First-principles data

Calculations on AgGe₄Te₅ in #139 with r²SCAN+rVV10 yield an occupied Te 5s band centre relative to EF of -11.36 eV, a Te 5p orbital occupancy per atom of 4.2 and an occupied Te 5p band centre relative to EF of -2.99 eV.

Calculations on Zr₂TiTe₆ in #12 with r²SCAN+rVV10 yield an occupied Te 5p band centre relative to EF of -2.73 eV.

Calculations on Rb₄NaCe₃S₈ in #166 with r²SCAN+rVV10 yield an occupied S 3p band centre relative to EF of -2.20 eV.

With r2SCAN, we obtain for Y6GeC2Se3 in C2/m an occupied C 2p band centre relative to EF of -1.51 eV, a Se 4p orbital occupancy per atom of 4.7 and an occupied Se 4p band centre relative to EF of -3.74 eV.